Simulation summary

amorphous SiO₂ film surface with an areal OH density of 4.1/nm², reaction O-H* + MoCl5 → O-MoCl4* + HCl at a full inhibitor layer of dichlorodimethylsilane (bound by SiMe2Cl2 + H* → SiC2H6Cl* + HCl; 2.8 per nm²), in-plane cell area 1.45 nm², pressure of the gas 10 Pa by transition-state theory on HSE06-D3(BJ)//r2SCAN+rVV10 (remark: not checked against measurements; one patch of a glass that a learned potential made; the slab has a lower form; with estimated vibrations) => activation energy of the reaction from the adsorbed state, from the local Arrhenius slope at 400 °C 1.22 eV, log10 of the rate constant from the adsorbed state in s⁻¹ at 400 °C 1.6, log10 kr (reverse reaction, kr in s⁻¹) at 400 °C 7.2, log10 of the reaction probability at 400 °C -11.1